Computed values

With r²SCAN+rVV10, we obtain for a surface O atom (bonded to 2 Al, and to Ga of the adsorbate; accepting an H bond from O; level with the adsorbate-free surface's top heavy atom) beside the adsorbed product of the step O-H* + GaEt3 → O-GaEt2* + C2H6 on hydroxylated (0001) surface of α-Al₂O₃ with a bridging OH density of 15.3 nm⁻² (surface concentration Γ = 0.73 nm⁻²) (remark: the product may have lower forms) a shortest bond length O-Al of 1.77 Å, a longest bond length O-Al of 1.88 Å, a bond length O-Ga (to the adsorbate) of 1.85 Å and a hydrogen-bond length from H to its acceptor (accepted from O) of 2.16 Å.